Calculations on the product-complex minimum on the gas-phase potential energy surface for the protolysis HfH2F2 + H2 → HfH3F + HF (singlet state) with ωB97X-D3(BJ) yield a Hf-F distance (bond that the reaction breaks) of 2.52 Å, a Hf-F Mayer bond order (bond that the reaction breaks) of 0.16, a H-H distance (bond that the reaction breaks) of 3.35 Å, a H-H Mayer bond order (bond that the reaction breaks) of 0.00, a Hf-H distance (bond that the reaction forms) of 1.85 Å and a Hf-H Mayer bond order (bond that the reaction forms) of 0.97.